Calculated properties

α-cristobalite SiO2(101) with 4.9 single silanols per nm², band of the Si-O stretch of OH bonded to Si (mixed with the bend of OH bonded to Si; motion of the slab's own bonds; the lower in wavenumber of 2 such; one mode per cell) at the reacting site before the step O-MoOCl3* + H2S → O-MoOCl2(SH)* + HCl (earlier: MoOCl4 binds at O-H and loses Cl as HCl), 1.6 nm² cell | r²SCAN+rVV10 | mean bond distance of the stretching bonds 1.633 Å | longitudinal Cartesian force constant between the bonded atoms 25.4 eV/Å²